When zirconium nitride (ZrN) (space group P-6m2, hexagonal) is calculated with GGA-PBE, the density of states within about 0.2 eV of the Fermi level is 0.775 states/eV per atom and the energy relative to the P63/mmc structure is 336.7 meV/atom.

We ran GGA-PBE on Cu2NF (space group P-4m2) (-0.8% biaxial strain in the (001) plane) and found that its density of states within about 0.2 eV of the Fermi level is 0.333 states/eV per atom, its mean Fermi velocity is 3.419 10⁵ m/s, its energy relative to the unstrained cell is 0.812 meV/atom and its mean in-plane stress, positive in tension is -1.103 GPa.